Simulation summary

PdCd (Pm-3m), on the lattice of PdIn | LAK (remark: doubtful) | mean Fermi velocity: 7.973 10⁵ m/s
SrCa2Si (P4/mmm) | r2SCAN+rVV10 | mean Fermi velocity: 3.870 10⁵ m/s
Ta3Si (I4/mmm) | WC (remark: doubtful) | mean Fermi velocity: 3.020 10⁵ m/s
KAs (Cmcm) | PBEsol (remark: doubtful) | mean Fermi velocity: 5.376 10⁵ m/s
Sc2InTe (R3m), on the lattice of Sc2InSe | HSE06 (remark: doubtful) | mean Fermi velocity: 3.817 10⁵ m/s
TiAl3 (Pmmm) | WC (remark: doubtful) | mean Fermi velocity: 3.773 10⁵ m/s
YZrInGa (P4mm), at the lattice parameters of ScZrInGa | TPSS (remark: doubtful) | mean Fermi velocity: 3.014 10⁵ m/s
AgGaSn2 (P4/mmm) | PBEsol (remark: doubtful) | mean Fermi velocity: 8.898 10⁵ m/s